Calculated properties

According to AM05, NbScC₂ (No. 166) ((0001) biaxial strain, ε = +1%) has a density of states at the Fermi level of 0.164 states/eV per atom and a mean Fermi velocity of 5.261 10⁵ m/s. At the DFT-r2SCAN level, TiNiPr₂O₆ (No. 225) shows a density of states at the Fermi level of 2.018 states/eV per atom, a spin polarisation near the Fermi level of 100 % and a largest spin moment on one atom of 2.038 μB.